Ca5Zn2Sb [Fmmm, No. 69], neutral Zn vacancy (site 1 of 2), 32-atom cell / r2SCAN+SOC / D(E) averaged from about 0.4 eV below to about 0.4 eV above EF 0.788 states/eV per atom
CsCl-type RuAl, As at the Ru position, 12.5% As / PBEsol (remark: doubtful) / D(E) averaged from about 0.4 eV below to about 0.4 eV above EF 0.568 states/eV per atom
Y2CoInGa [Cm, No. 8] / r2SCAN / D(E) averaged from about 0.4 eV below to about 0.4 eV above EF 0.670 states/eV per atom
LaRuPd2Al4 [R-3m], neutral Al-on-Ru antisite, 32-atom cell / HSE12s / D(E) averaged from about 0.4 eV below to about 0.4 eV above EF 0.358 states/eV per atom
LiCd3Ti4Al4Ga4 [Fmm2, No. 42] / HSE06 / D(E) averaged from about 0.4 eV below to about 0.4 eV above EF 0.282 states/eV per atom / formation energy referenced to the Pmm2 phases of CdTiAlGa and LiTiAlGa 3.406 meV/atom
Ta2Nb5 [C2/m, No. 12] / HSE06 / D(E) averaged from about 0.4 eV below to about 0.4 eV above EF 1.081 states/eV per atom
AuTlSb [Pna2_1, No. 33] / r2SCAN / D(E) averaged from about 0.4 eV below to about 0.4 eV above EF 0.264 states/eV per atom
Pt3Ag5 [R-3m], Cu substituting for Ag (site 1 of 3), 1 in 20 / r2SCAN / D(E) averaged from about 0.4 eV below to about 0.4 eV above EF 0.383 states/eV per atom
W2MoGe2Si4 [I4mm], neutral W-on-Ge antisite (next to 4 Mo, 5 Si and 1 W), 36-atom cell / r2SCAN+SOC / D(E) averaged from about 0.4 eV below to about 0.4 eV above EF 0.241 states/eV per atom
NbMo2Pt [P42/mmc], neutral Mo vacancy, 32-atom cell / r2SCAN+SOC / D(E) averaged from about 0.4 eV below to about 0.4 eV above EF 1.011 states/eV per atom
TaNb2MoC2 [P3m1, No. 156] / AM05 / D(E) averaged from about 0.4 eV below to about 0.4 eV above EF 0.388 states/eV per atom
Hf12In3Ga [P4/mmm], neutral Hf vacancy (site 5 of 5), 32-atom cell / PBEsol / D(E) averaged from about 0.4 eV below to about 0.4 eV above EF 0.851 states/eV per atom
Y4ZnSe3 [I4/mmm, No. 139], Cl at the Se position (site 1 of 2), 1 in 12 / LDA / D(E) averaged from about 0.4 eV below to about 0.4 eV above EF 0.491 states/eV per atom
IrPd3Ni4Si8 [Cm, No. 8], neutral interstitial H, 32-atom cell / PBEsol / D(E) averaged from about 0.4 eV below to about 0.4 eV above EF 0.293 states/eV per atom
VWGeSi3 [Amm2, No. 38], neutral Ge vacancy, 36-atom cell / SCAN / D(E) averaged from about 0.4 eV below to about 0.4 eV above EF 0.421 states/eV per atom
LiLaGe2 [Pnma, No. 62], Al at the Ge position (4-fold site), 1 in 16 / r2SCAN / D(E) averaged from about 0.4 eV below to about 0.4 eV above EF 0.261 states/eV per atom